First-principles data

Q: What does r2SCAN meta-GGA give for AgAu₆Sn (Amm2)?
A: The ω_p is 6.67 eV, the Fermi velocity v_F (rms) is 10.2 ×10⁵ m/s, the product of resistivity and mean free path is 11.8 ×10⁻¹⁶ Ω m², the plasma frequency along the direction where it is lowest is 6.32 eV, the max. plasma freq. is 6.86 eV and the ρλ product along the best axis is 11.1 ×10⁻¹⁶ Ω m².

Task: estimate the r2SCAN meta-GGA result for O₁₂Sb₂Zn₇ (C2/c).
Answer: E_f -1.6 eV per atom

Q: What does r2SCAN meta-GGA give for Co5AuS8 (F-43m)?
A: The magnetisation μ_0M is 0.11 T and the spin polarization of the density of states at the Fermi level is 93 %.

Task: estimate the r²SCAN+rVV10 result for HfNaRbTe₃ (C2/c).
Answer: E_f -1.1 eV per atom

Task: estimate the r2SCAN meta-GGA result for MgO₆RuYb₂ (R3̄).
Answer: energy offset ΔE to the next same-spin valence band 0.48 eV

Q: What does r2SCAN meta-GGA give for ScHfAl2 (P4/mmm)?
A: The mean atomic volume is 19 Å³/atom.

Q: What does r2SCAN meta-GGA give for GdNaO₁₂P₄ (P2₁/c)?
A: The average Bader volume of Na is 9.0 Å^3, the average Bader volume of Gd is 14.2 Å^3, the average Bader volume of P is 2.8 Å^3 and the average Bader volume of O is 15.9 Å^3.

Task: estimate the r2SCAN meta-GGA result for AgSc₂Ta (P4/mmm).
Answer: unscreened Drude plasma energy 4.19 eV, minimum Drude plasma frequency over polarization directions 3.66 eV, lowest plasmon energy 13.51 eV, localised surface plasmon Q factor (−ε_1/ε_2) for 633 nm light 0.27, percentage of solar radiation absorbed by an opaque slab 39 % and visible light transmittance of a 10 nm film 25 %